Computed values

| Compound | Symmetry | Functional | Remark | Result |
|---|---|---|---|---|
| NbRh2Pd | P4/mmm | r²SCAN | - | theoretical density 11.44 g cm⁻³; mean nearest-neighbour (NN) spacing 2.733 Å; lattice parameter a 3.940 Å; lattice constant c 3.790 Å; average distance from the Nb site to its 12 nearest neighbors 2.751 Å |
| MgMnPt$_2$ | Cmmm | GGA-PBEsol | doubtful: it relaxed to a cell whose proportions differ from the given one's by over 8% | net spin moment 1.07 Bohr magnetons per atom |